Computed values

W diffusion along the Σ3 (112)[1-10] symmetric tilt grain boundary in fcc Ir by GGA-PBEsol (remark: the same calculation in r2SCAN missed its lab check) -> segregation energy from the Ir lattice interior, most stable bulk site as reference (negative = stable segregation) -0.05 eV